crystal & symmetry & theory & remark & result \\
\hline
Cd$_2$In$_3$AlO$_8$ & R-3m & WC & doubtful: it includes the strain energy of another functional's geometry & E$_{form}$ -1.73 eV per atom \\
Ca$_3$MgC$_4$N$_8$ & R-3m & r²SCAN & - & electron band mass 0.59 m0 \\